RPBE on rescaled rev-vdW-DF2 geometries run on Cu-doped stepped Mo(321) (one dopant atom on the Mo site 4.0 Å below the surface) (remark: the same calculation in rev-vdW-DF2 missed its lab check on pure metals) finished: energy to replace one molybdenum atom with copper using the elemental solids as reservoirs = 1.07 eV
RPBE on rescaled rev-vdW-DF2 geometries run on Ge_Ni in NiSi(111) (Ni/Si-terminated, site depth 0.5 Å), axes b < a < c (remark: the same calculation in rev-vdW-DF2 missed its lab check on pure metals; a host atom moved far off its site) finished: incorporation energy of Ge in place of Ni with respect to crystalline Ge and ferromagnetic crystalline Ni = 0.82 eV, segregation energy relative to the equivalent site 4.0 Å below the surface (negative if this site is favored) = -2.05 eV
rev-vdW-DF2 run on one antimony atom incorporated on the titanium sublattice of C54-type TiSi₂ at 1.0 Å below the silicon-terminated (111) face, axes a < b < c, Sb relaxes off the site (remark: this method missed its lab check on pure metals; the clean surface is partly reconstructed) finished: substitution energy E_sub with SbH₃ gas minus 3/2 H₂ as the Sb reservoir and solid Ti as the Ti reservoir = 0.58 eV, segregation energy relative to the equivalent site 4.7 Å below the surface (negative if this site is favored) = -2.94 eV
RPBE on rescaled rev-vdW-DF2 geometries run on Al_Mo defect 5.0 Å beneath the Si-terminated surface of tetragonal MoSi₂(112) (remark: the same calculation in rev-vdW-DF2 missed its lab check on pure metals) finished: energy to replace one molybdenum atom with aluminum using the elemental solids as reservoirs = 2.78 eV